Computed values

the gas-phase reaction GeCpMe3 → GeMe3 + Cp was studied in PBE0-D3(BJ) (remark: not checked against measurements), where its bond-breaking enthalpy at 298 K equals 266.1 kJ/mol and its entropy of reaction at 298 K and 1 bar equals 188 J/(mol K).
fcc Al symmetric tilt Σ5 (310)/[001] GB with Si solute (one solute atom per 1.01 nm²) was studied in RPBE (remark: only its sign in r2SCAN was checked against measurements), where its Rice-Wang ΔW_sep per solute, no solute migration to a better surface site after cleavage (< 0 embrittling) equals -0.22 eV.
A C atom (bonded to 3 F and C) of intact adsorbed CF3COOH on 0.5 ML O(3-fold hollow)/Mo(110)-(2×1) (coverage 0.89 per nm²) was studied in r2SCAN ΔSCF on r2SCAN+rVV10 geometries (remark: not checked against measurements; at best metastable, as a reacted form is lower), where its chemical shift of the carbon 1s binding energy relative to C with 3 F and one C as neighbours in CF3COOH vapour after adding the work function of the surface without adsorbate equals -1.67 eV, its C 1s core-level shift in the initial-state approximation (referenced to C bonded to 3 F and C in gas-phase CF3COOH, with the pre-adsorption work function added) equals 0.74 eV and its core-hole screening contribution to the C 1s XPS shift from C coordinated to 3 F and C in CF3COOH vapor with the pre-adsorption surface work function added equals -2.41 eV.
Within r2SCAN+rVV10, one Ne atom in porous organosilicate glass (SiCOH) with a CH3:Si ratio of 2:3 (Si27C18O45H54 model) (at one cell's lowest site, centred 2.82 Å from the nearest atom of the undisturbed glass, closest contact Ne to H 2.83 Å, at rest) (remark: the glass is a bond-switching model) is found to have a highest harmonic frequency of the guest (host atoms fixed) of 70 cm^-1, a 2nd highest harmonic vibrational wavenumber of the guest in the rigid glass of 60 cm^-1 and a 3rd highest harmonic frequency of the guest (host atoms fixed) of 30 cm^-1.
A Si atom (in H8NSi3; bonded to 3 H and N; Si-N 1.80 Å) of reacted trisilylamine (split into H8NSi3 (on O and Zn) and H (on Ga)) on bare amorphous InGaZnO4 substrate (coverage 0.86 per nm²) was studied in PBEsol ΔSCF on r2SCAN+rVV10 geometries (remark: its lab check passed, but had no case like this; one small patch, and a learned potential made the glass; other products may be lower), where its Si 2p3/2 binding energy (referenced to the vacuum level of the adsorbate-free surface, calibrated to one measured line) equals 107.21 eV.
the gas-phase WO2Cl2···AlI3 adduct formed prior to ligand exchange to WO2ClI and AlClI2 (singlet) was studied in ωB97M-V//ωB97X-D3(BJ) (remark: not checked against measurements), where its enthalpy at 298 K with respect to the infinitely separated reactants equals -100.0 kJ/mol.
Ge (space group Fd-3m) (in shear on (111) along [11-2], other stresses relaxed) was studied in r²SCAN, where its deformation energy (21% strain in shear) equals 113.4 meV/atom, its deformation energy (24.5% strain in shear) equals 144.8 meV/atom, its deformation energy (28% strain in shear) equals 177.0 meV/atom, its deformation energy (31.5% strain in shear) equals 209.2 meV/atom, its deformation energy (35% strain in shear) equals 241.5 meV/atom and its deformation energy (38.5% strain in shear) equals 273.2 meV/atom.
The etch step (*O)3SiF + PF3(g) → (*O)2SiF2 + *OPF2 (PF3 breaking the Si-O back bond) on OH-functionalized amorphous SiO2 at 4.1 OH/nm² (at the Si that starts bonded to F at 1.58, O at 1.60, O at 1.61 and O at 1.63 Å, whose 1.63 Å bond breaks, 1.45 nm² cell) was studied in HSE06-D3(BJ)//r2SCAN+rVV10 with a ωB97M-V cluster correction (remark: not checked against measurements; one patch of a glass that a learned potential made; one site of one small amorphous model; the reference surface relaxed to a lower form; the surface is metastable, as it has a lower form), where its initial-state adsorption energy Ead (negative for binding) equals -0.44 eV and its product energy minus the sum of the isolated reactant energies equals -1.26 eV.
Within optB88-vdW//r2SCAN+rVV10, imidazole adsorbed on clean W(110) (1.13 nm² cell) (remark: not checked against measurements) is found to have an adsorption energy of the intact molecule, negative when bound of -2.32 eV.
Within r2SCAN-D4/SMD//B3LYP-D4 with 12 explicit outer waters, the aqueous-phase complex formation equilibrium [Ru(H2O)6]³⁺ + C6H5O⁻ ⇄ [Ru(C6H5O)(H2O)5]²⁺ + H2O (ligand, in any protonation state: phenolate) (remark: the same calculation in ωB97M-V/SMD missed its lab check; the method's mean absolute error on like measurements is 1.9 log units) is found to have a log10 of the stability constant at 25 °C of 9.3.
Within RPBE on r2SCAN geometries, Si diffusion by exchange with a vacancy in Ta (space group Im-3m) (on Ta's site, paired with a vacancy of Ta) (remark: not checked against measurements) is found to have a migration energy for three-dimensional diffusion of 0.85 eV, a highest saddle-point energy for solute jumps, relative to the most stable solute–vacancy pair of 0.68 eV and a solute–vacancy binding energy (positive = attractive) of 0.55 eV.
The reaction HfCl4 → HfCl3* + Cl* on clean NiAl(110) surface (0.92 nm² cell) was studied in rev-vdW-DF2//r2SCAN+rVV10 (remark: not checked against measurements), where its reaction energy before product desorption, relative to the separated reactants equals -1.00 eV.
Within ωB97M-V//ωB97X-D3(BJ), the gas-phase dissociative ionization e⁻ + HfEtCl3 → HfCl3 + C2H5⁺ + 2 e⁻ (remark: not checked against measurements) is found to have a thermodynamic threshold (T = 0 K) of 11.19 eV.
Within ωB97M-V/SMD//B3LYP-D4, Si(OSiH3)3–CH3 + HF2⁻(aq) (Si–C cleavage, low-k SiCOH cluster model) (3 further explicit waters, etchant at 1 mol/L, associative path) (remark: this method missed its lab check) is found to have an Eel(reactant complex) − Eel(separated reactants) of -29.3 kJ/mol, an electronic energy of transition state 1 (silicon–fluorine bond formation) referenced to the infinitely separated reactants of -12.3 kJ/mol, an adduct-intermediate electronic energy measured from the reactants at infinite separation of -23.7 kJ/mol, an electronic energy of TS2 (Si-C bond cleavage and H transfer) relative to the separated reactants of 99.0 kJ/mol and a product complex (PC) electronic energy relative to infinitely separated reactants of -159.7 kJ/mol.
S_O in monoclinic HfO2 (space group P2_1/c) (threefold O site, neutral, S relaxed off the site, 1e20 defects/cm³, averaged over directions) was studied in PBEsol (partly with r2SCAN force constants) + T-matrix and Boltzmann transport (remark: the same calculation in r2SCAN missed its lab check; the host's anharmonic force constants fit less well than usual), where its lattice contribution to the thermal conductivity at 200 K equals 17.0 W/m·K, its lattice contribution to the thermal conductivity at 400 K equals 8.51 W/m·K and its lattice contribution to the thermal conductivity at 600 K equals 5.89 W/m·K.
Within PBEsol ΔSCF on HSE06 geometries, a Si atom (bonded to 3 O at 1.65 to 1.68 Å; 1.6 Å from the defect's centre; 3.3 Å into the amorphous SiO2 from the interface) at an O vacancy (charge -1; spin moment 1 μB; 3.1 Å into the amorphous SiO2 from the interface) in a stack of a-HfO2/a-SiO2 stack (remark: atoms' shifts narrowly missed their lab check; one small model of the interface; the mean of any spin-split line; the frozen core made Si's shifts 12% too large in test molecules) is found to have a Si 2p CLS vs. the same atom with the defect absent of -2.34 eV.
Within RPBE + a Boltzmann size-effect model, B2 IrAl (space group Pm-3m) (averaged over orientations, single crystal with fully diffuse surfaces) (remark: not checked against measurements; its bulk resistivity comes from a calculation that missed its lab check) is found to have a ρ_film (5 nm, 295 K) of 23.9 μΩ cm, a ρ_film (10 nm, 295 K) of 15.4 μΩ cm, a ρ_film (20 nm, 295 K) of 10.4 μΩ cm and a ρ_film (50 nm, 295 K) of 6.77 μΩ cm.
Na_Ga in wurtzite GaN (net spin 2 μB at charge 0 and 1 μB at charge -1) was studied in DD-r2SCAN (remark: such values missed their lab check), where its emission FWHM at 0 K for electron capture in charge state 0 equals 0.40 eV and its emission FWHM at 0 K for hole capture in charge state -1 equals 0.34 eV.
Within CCSD(T)//PBE0-D3(BJ), the gas-phase reaction Zr(NHMe)(NMe2)3 → Zr(NMe2)3 + NHMe (remark: not checked against measurements) is found to have a bond-breaking enthalpy at 298 K of 386.2 kJ/mol.
the gas-phase ion-pair formation e⁻ + Ru(NH2)3 → Ru(NH2)2⁺ + NH2⁻ + e⁻ was studied in B2GP-PLYP-D3(BJ)//ωB97X-D3(BJ) (remark: not checked against measurements), where its thermodynamic threshold (T = 0 K) equals 9.90 eV.
Within ωB97M-V//ωB97X-D3(BJ), the reaction Mo(CO)4(NH3)⁺(g) → Mo(CO)4(g) + NH3⁺(g) (remark: not checked against measurements; far from the other functionals) is found to have a ΔE_diss(0 K) of 4.30 eV.
Within HSE06 on r2SCAN geometries, an In atom (neighbours O at 2.09, 2.15, 2.55 and 2.64 Å; nearest metal In at 3.14 Å; 2.6 Å from the defect) with the most spin in its sphere at an O vacancy holding one H (charge 0; as H on metal; the missing O was bonded to 1 In and 2 Zn; nearest metals Zn at 1.8 Å, Zn at 1.8 Å, In at 2.6 Å, Ga at 3.3 Å and Ga at 3.7 Å) in a-InGaZnO (In:Ga:Zn = 1:2:1) (remark: a learned potential made the glass; this form is never the stable one in HSE06) is found to have an integrated s spin density within the atom's PAW sphere of 0.287 electrons, a p component of the local spin magnetization in the PAW sphere of 0.067 electrons and a d-projected spin population within the atomic PAW sphere of 0.002 electrons.
Interstitial C in wurtzite AlN (space group P63mc) (charge +2, no free-carrier scattering, 1e20 defects/cm³) was studied in PBEsol (partly with r2SCAN force constants) + T-matrix and Boltzmann transport (remark: the same calculation in r2SCAN missed its lab check on dopants that give free carriers; the defect's scattering is probably a little low; from a small supercell, whose images affect the defect strongly), where its mean phonon relaxation rate due to defect scattering at 2 THz equals 1.8 ns⁻¹, its mean phonon relaxation rate due to defect scattering at 3 THz equals 14 ns⁻¹, its mean phonon relaxation rate due to defect scattering at 4 THz equals 190 ns⁻¹, its mean phonon relaxation rate due to defect scattering at 6 THz equals 200 ns⁻¹, its mean phonon relaxation rate due to defect scattering at 8 THz equals 170 ns⁻¹ and its mean phonon relaxation rate due to defect scattering at 12 THz equals 120 ns⁻¹.
the reaction Zn(Me-amd)* → Zn* + Me-amd* on Cu(111) (Me-amd: N,N'-dimethylacetamidinate) was studied in optB88-vdW//rev-vdW-DF2 (remark: this method puts whole depositions too far uphill), where its ΔE_rxn (species adsorbed separately) equals 0.00 eV.